DFT results

strontium nickel ruthenium germanide SrNiRuGe₂ in F222
functional: DFT-PBEsol
electronic DOS in a window of about ±0.4 eV centered on the Fermi energy: 0.448 states/eV per atom

magnesium lanthanum silver germanide MgLaAgGe₂ in F222
functional: DFT-PBEsol
electronic DOS in a window of about ±0.4 eV centered on the Fermi energy: 0.447 states/eV per atom
highest Γ-point phonon frequency of the simulation cell: 268.6 cm⁻¹

C₅Si₄Ti in I-4, +1.2% biaxial strain in the (001) plane
functional: revTPSS
theoretical electronic band gap: 1.76 eV

HfS₂Se₄TiZr in Cm
functional: HSE06+D3(BJ)
theoretical electronic band gap: 0.85 eV

intermetallic Ca₂La₄Pd₅Pt in I4/mmm
functional: HISS
average volume per atom: 24.3 Å3/atom

MgSe₃TeZn₃ in P3m1
functional: DD-r2SCANH
theoretical electronic band gap: 1.96 eV

FInLi₂O₂ in P-3m1
functional: TASK
electron effective mass: 0.59 m0

Hg7Se3Te4 in R3m
functional: DFT-r2SCAN
average volume per atom: 32.9 Å3/atom